Crystal  System  Functional  Remark  Isotropic N-14 hyperfine coupling of the atom with the most spin (charge state +4) [MHz]
O vacancy whose neighbors include 2 N in place of 2 O, near the interface of a-Al2O3 on a-InGaZnO4  6.4 Å into the amorphous InGaZnO4 from interface 1  DFT-HSE06  one site in one model; this method missed its lab check  20.2
an O vacancy with 2 N in place of 2 O beside it near the interface of amorphous SiO2 on amorphous InGaZnO4  1.3 Å into the amorphous InGaZnO4 from interface 1  DFT-HSE06  one site in one model; this method missed its lab check  13.6